Computed values

When the reaction O-H* + MoO2Cl2 → O-MoO2Cl* + HCl at a full inhibitor layer of (dimethylamino)trimethylsilane (bound by SiMe3(NMe2) + H* → SiC3H9* + C2H7N; 0.7 per nm²) on methylated amorphous SiO2 with 2.8 Si-CH3/nm² and 1.4 OH/nm² (model of SiOCH) (1.45 nm² cell) is calculated with r²SCAN+rVV10 (remark: not checked against measurements; one patch of a glass that a learned potential made; the slab may have a lower form), the transition-state energy referenced to the reactants at infinite separation is 0.64 eV, the activation energy Ea referenced to the adsorbed state is 1.12 eV, the adsorbed-product state energy with respect to the isolated reactants is 0.10 eV and the overall reaction energy, separated reactants to separated products is 0.38 eV.
We ran rev-vdW-DF2//r²SCAN+rVV10 on the reaction N-H* + Ru(PhEt)(Et-chd) → N-Ru(Et-chd)(PhEt·H)* (Ru(PhEt)(Et-chd) = (1-ethyl-1,4-cyclohexadiene)(ethylbenzene)ruthenium) at a full inhibitor layer of acetic acid (bound by AcOH + NH2* → C2H3O2* + NH3; 4.3 per nm²) on non-crystalline Si3N4 with 4.3 surface NH2 and 4.3 surface NH per square nanometer (1.16 nm² cell) (remark: not checked against measurements; its edge-sharing tetrahedra may be unusually reactive; one patch of a glass that a learned potential made; the slab has a lower form) and found that its transition-state energy referenced to the reactants at infinite separation is 2.54 eV, its shift of the transition-state energy by the inhibitor, inhibited less uninhibited surface, each at its best site is 1.49 eV and its adsorbed-product state energy with respect to the isolated reactants is 2.15 eV.
We ran rev-vdW-DF2//r²SCAN+rVV10 on the reaction [C6H6N]* + Ru(tmm)(CO)3 → [C6H6N]Ru(tmm)(CO)2* + CO (Ru(tmm)(CO)3 = tricarbonyl(trimethylenemethane)ruthenium) at a full inhibitor layer of aniline (bound by aniline + OH* → C6H6N* + H2O; 3.9 per nm²), less one molecule per cell, on amorphous Ta2O5 film surface with an areal OH density of 4.7/nm² (1.27 nm² cell) (remark: not checked against measurements; from a constrained structure, not a true saddle; one patch of a glass that a learned potential made; the slab has a lower form) and found that its transition-state energy referenced to the reactants at infinite separation is 1.93 eV and its activation energy Ea referenced to the adsorbed state is 2.44 eV.
When the reaction [C6H6N]* + Mo(PhEt)2 → [C6H6N]Mo(PhEt)* + PhEt (Mo(PhEt)2 = bis(ethylbenzene)molybdenum) at a full inhibitor layer of aniline (bound by aniline + OH* → C6H6N* + H2O; 4.5 per nm²) on amorphous Al2O3 with 7.2 OH per nm² (1.11 nm² cell) is calculated with HSE06-D3(BJ)//r²SCAN+rVV10 (remark: not checked against measurements; from a constrained structure, not a true saddle; one patch of a glass that a learned potential made; the slab has a lower form), the transition-state energy referenced to the reactants at infinite separation is 3.71 eV.